DFT results

Ge4Se2STe (space group Cmmm) | SevenNet-l3i5 (machine-learned potential) | shear modulus (Hill average): 31.43 GPa | Young's modulus (Hill average): 78.22 GPa | Poisson's ratio (Hill average): 0.244 | longitudinal speed of sound in a polycrystal: 4.128 km/s | transverse speed of sound in a polycrystal: 2.401 km/s | elastic Debye temperature: 278.3 K
HfMo₃N₄ (space group I4/mmm, tetragonal), lattice fixed to that of HfTi₃N₄ | BEEF-vdW | theoretical band gap: 0.00 eV
ScLiZnAl (space group F4̄3m, cubic) | HSE06 | bulk modulus: 70 GPa
wurtzite BP (space group P63mc) | PET-OMAD-S (machine-learned potential) | highest zone-centre vibration of the computed cell: 789.2 cm⁻¹